crystal; system; method; remark; result
interstitial H near the interface of HfSiO4 on Si(001); 4.1 Å into the amorphous HfSiO4 from interface 2, the lower (001) face of Si against HfSiO4, bonded to 1 O at charge +1, bonded to 1 Hf + 1 Si at charge -1, Fermi level at the VBM of Si, against H2 molecules; r²SCAN; "one site in one model; not checked against measurements"; formation energy, charge state -1 1.29 eV
scission of surface-bound RhO(CH2CHCH2) into surface-bound RhO and CH2CHCH2 on Rh(100); -; r2SCAN+rVV10//rev-vdW-DF2; this method puts whole depositions too far uphill; reaction energy relative to isolated adsorbed species, without coadsorbate interactions 0.01 eV